{"formula": "β-phase Si₃N₄ (0001) surface with areal densities of 6.0 NH₂/nm² and 6.0 NH/nm²", "case": "band of the twist of NH2 bonded to two Si (mixed with the Mo-N stretch of N bonded to Mo and Si; one mode per cell) at the reacting site before the step N-MoF5* + N2H4 → N-MoF4(NHNH2)* + HF (earlier: MoF6 binds at N-H and loses F as HF; one surface proton had also moved), 1.5 nm² cell", "xc": "r2SCAN+rVV10", "remark": "not checked against measurements", "surface-normal component of the infrared intensity per cell [km/mol]": 46}
{"formula": "Si (001) (2×1 phase, H-capped elsewhere)", "case": "band of the scissor of SiH2 bonded to Cl and Ge (one mode per cell) at the reacting site after the step SiH2Cl2(g) → SiH2Cl* + Cl* (at neighbouring atoms of two dimers in one row (bare Ge and bare Ge)), 2.4 nm² cell", "xc": "DFT (PBEsol)", "remark": "not checked against measurements; the product may have lower forms; rough, from few k-points", "infrared band strength per cell, summed over the two in-plane axes [km/mol]": 130}
{"formula": "OH-terminated α-cristobalite SiO₂(101) with 4.9 single Si-OH groups per nm²", "case": "band of the antisymmetric C-H stretch of CH3 bonded to C (the higher in wavenumber of 2 such; 2 modes per cell) at the reacting site after the step O-H* + Hf(MeCp)2Me(OMe) → O-Hf(MeCp)2(OMe)* + CH4, 1.6 nm² cell", "xc": "rev-vdW-DF2", "remark": "not checked against measurements; the product may have lower forms", "surface-normal component of the infrared intensity per cell [km/mol]": 1.1}
{"formula": "hydroxylated monoclinic HfO2(-111), with 2.3 terminal OH and 2.3 bridging OH per nm²", "case": "band of the antisymmetric C-F stretch of CF bonded to C and two F (mixed with the skeletal bend at C bonded to C and three F; the higher in wavenumber of 2 such; one mode per cell) at the reacting site after the step OH* + CF3COOH → O2CCF3* + H2O, 1.3 nm² cell", "xc": "r2SCAN+rVV10", "remark": "not checked against measurements; the product may have lower forms", "surface-normal component of the infrared intensity per cell [km/mol]": 130}
{"formula": "clean Si0.5Ge0.5(001)-2×1", "case": "band of the bend of SiH bonded to Ge and two Si (2 modes per cell) at the reacting site after the step AsH3(g) → AsH2* + H* (at the two atoms of one dimer (bare Si and bare Si)), 2.5 nm² cell", "xc": "rev-vdW-DF2", "remark": "not checked against measurements; the product may have lower forms", "surface-normal component of the infrared intensity per cell [km/mol]": 0.1}
{"formula": "hydroxylated α-Al2O3(0001), with 15.3 bridging OH per nm²", "case": "band of the antisymmetric Mo-F stretch of F bonded to Mo (mixed with the bend of OH bonded to two Al; the higher in wavenumber of 2 such; one mode per cell) at the reacting site after the step O-H* + MoF6 → O-MoF5* + HF, 1.4 nm² cell", "xc": "DFT (PBEsol)", "remark": "not checked against measurements; the product may have lower forms; less sure, as it couples to atoms that were held", "surface-normal component of the infrared intensity per cell [km/mol]": 3.8}
{"formula": "H-terminated Ge(100)-(2×1) (one H per dimer atom)", "case": "band of the Ge-H stretch of GeH bonded to three Ge (2 modes per cell) at the reacting site before the step Ge-H* + HfCl4 → Ge-HfCl3* + HCl, 1.3 nm² cell", "xc": "r2SCAN+rVV10", "remark": "not checked against measurements; this method's intensities are noisy on Si and Ge, and weak ones by twofold or more", "surface-normal component of the infrared intensity per cell [km/mol]": 58}